DFT results

| Compound | Method | Nearest surface Ni distance from adsorbate Si [angstrom] | Minimum Si(ads)-Si(surf) bond distance [angstrom] | d_F–Si of the adsorbed species [angstrom] |
|---|---|---|---|---|
| SiF adsorbed on Ni/Si-terminated NiSi(010) (axes b < a < c) | rev-vdW-DF2 | 2.27 | 2.40 | 1.62 |